Fe9Ge (space group C2/m, #12), NM calculation | BEEF-vdW (remark: doubtful: it includes the strain energy of another functional's geometry) | energy relative to the ferromagnetically initialized state: 324.4 meV per Fe atom
FeB (space group Pnma, #62), NM calculation | LDA (VWN) (remark: doubtful: it includes the strain energy of another functional's geometry) | energy relative to the ferromagnetically initialized state: 55.51 meV per Fe atom
AlZnFe2 (space group I4/mmm, #139), NM calculation | HSE12 (remark: doubtful: it includes the strain energy of another functional's geometry) | energy relative to the ferromagnetically initialized state: 2032 meV per Fe atom
FeCSi (space group C2/m, #12), NM calculation | RPA@PBEsol (remark: doubtful: it includes the strain energy of another functional's geometry) | energy relative to the ferromagnetically initialized state: 26.04 meV per Fe atom
Pt5Pd3Fe (space group Imm2, #44), AFM, alternating (001) planes | DFT-HSE06 (remark: doubtful) | energy relative to the ferromagnetically initialized state: 217.8 meV per Fe atom
FeWTa2 (space group P4/mmm, #123), AFM, alternating (110) planes | DFT-r2SCAN (remark: doubtful: it includes the strain energy of another functional's geometry) | energy relative to the ferromagnetically initialized state: 142.3 meV per Fe atom
Fe2Pt2Pd5 (space group C2/m), no spin | OFR2 (remark: doubtful: it includes the strain energy of another functional's geometry) | energy relative to the ferromagnetically initialized state: 1250 meV per Fe atom
Fe2Sn (space group P-3m1), no spin | RPA@PBEsol (remark: doubtful: it includes the strain energy of another functional's geometry) | energy relative to the ferromagnetically initialized state: 336.9 meV per Fe atom
FeGe2 (space group P4/mmm, #123), NM calculation | AM05 (remark: doubtful: it includes the strain energy of another functional's geometry) | energy relative to the ferromagnetically initialized state: 0.95 meV per Fe atom
PtPdFe4B4 (space group P4/m, #83), AFM, alternating (001) planes | DFT (LDA) (remark: doubtful: it includes the strain energy of another functional's geometry) | energy relative to the ferromagnetically initialized state: 53.24 meV per Fe atom
Cs2RbFeF6 (space group I4/m), no spin | DFT-r2SCAN (remark: doubtful: it includes the strain energy of another functional's geometry) | energy relative to the ferromagnetically initialized state: 2244 meV per Fe atom
PdFeB2 (space group Imma, #74), AFM, alternating (100) planes | DFT-r2SCAN (remark: doubtful: it includes the strain energy of another functional's geometry) | energy relative to the ferromagnetically initialized state: 16.29 meV per Fe atom
Fe11Si (space group Cmmm, #65), NM calculation | AM05 (remark: doubtful: it includes the strain energy of another functional's geometry) | energy relative to the ferromagnetically initialized state: 55.24 meV per Fe atom
FeSr2AsO6 (space group I4/m, #87), AFM, alternating (110) planes | DFT-HSE06 (remark: doubtful: it includes the strain energy of another functional's geometry) | energy relative to the ferromagnetically initialized state: -29.25 meV per Fe atom
FeLiI4 (space group P2/m, #10), NM calculation | LAK (remark: doubtful: it includes the strain energy of another functional's geometry) | energy relative to the ferromagnetically initialized state: 1789 meV per Fe atom
Fe2Si (space group P-3m1), no spin | OFR2 (remark: doubtful: it includes the strain energy of another functional's geometry) | energy relative to the ferromagnetically initialized state: 268.8 meV per Fe atom
Fe6CdSi (space group R-3m), no spin | rVV10 (remark: doubtful: it includes the strain energy of another functional's geometry) | energy relative to the ferromagnetically initialized state: 277.7 meV per Fe atom
FeLa3O6 (space group Cmc21, #36), NM calculation | LAK (remark: doubtful: it includes the strain energy of another functional's geometry) | energy relative to the ferromagnetically initialized state: 3087 meV per Fe atom
Fe6Si (space group R-3m, #166), NM calculation | PBEsol+SOC (remark: doubtful: it includes the strain energy of another functional's geometry) | energy relative to the ferromagnetically initialized state: 305.9 meV per Fe atom
PbSnFe (space group Ima2, #46), AFM, alternating (100) planes | rMS-RPBEl (remark: doubtful: it includes the strain energy of another functional's geometry) | energy relative to the ferromagnetically initialized state: 263.7 meV per Fe atom
Fe2Sr2OSe2F2 (space group I4/mmm, #139), AFM, alternating (101) planes | BEEF-vdW (remark: doubtful: it includes the strain energy of another functional's geometry) | energy relative to the ferromagnetically initialized state: 66.45 meV per Fe atom
Ga2Fe2O5 (space group P-3m1, #164), NM calculation | DFT-r2SCAN (remark: doubtful: it includes the strain energy of another functional's geometry) | energy relative to the ferromagnetically initialized state: 1342 meV per Fe atom
Al2FeSc (space group Cmcm, #63), AFM, alternating (100) planes | optPBE-vdW (remark: doubtful: it includes the strain energy of another functional's geometry) | energy relative to the ferromagnetically initialized state: 0.41 meV per Fe atom
Cd3Y4Fe2 (space group P2/m), spins alternating (010) planes | HISS (remark: doubtful: it includes the strain energy of another functional's geometry) | energy relative to the ferromagnetically initialized state: 193.4 meV per Fe atom
YbFe2Ge2 (space group I4/mmm), spins alternating (110) planes | DFT-r2SCAN | energy relative to the ferromagnetically initialized state: 74.65 meV per Fe atom
FeMgCl6 (space group R-3, #148), AFM, alternating (10-11) planes | SOGGA (remark: doubtful: it includes the strain energy of another functional's geometry) | energy relative to the ferromagnetically initialized state: 15.78 meV per Fe atom
trigonal Ga2FeS4, NM calculation | rev-vdW-DF2 | energy relative to the ferromagnetically initialized state: -460.3 meV per Fe atom
ZnPt5Fe2 (space group I4/mmm, #139), NM calculation | DFT-HSE06 (remark: doubtful: it includes the strain energy of another functional's geometry) | energy relative to the ferromagnetically initialized state: 2674 meV per Fe atom
Zr5PtFe4 (space group P4/mmm), spins alternating (100) planes | DFT-r2SCAN (remark: doubtful: it includes the strain energy of another functional's geometry) | energy relative to the ferromagnetically initialized state: 46.82 meV per Fe atom
Al5Fe (space group P-62m, #189), AFM, alternating (0001) planes | DFT (LDA) (remark: doubtful: it includes the strain energy of another functional's geometry) | energy relative to the ferromagnetically initialized state: -1.10 meV per Fe atom
Ta3Nb2Fe (space group Cmmm), spins alternating (110) planes | DFT-HSE06 (remark: doubtful: it includes the strain energy of another functional's geometry) | energy relative to the ferromagnetically initialized state: -64.04 meV per Fe atom
Fe7Pd3 (space group C2/m, #12), NM calculation | DFT-HSE06 (remark: doubtful: it includes the strain energy of another functional's geometry) | energy relative to the ferromagnetically initialized state: 2466 meV per Fe atom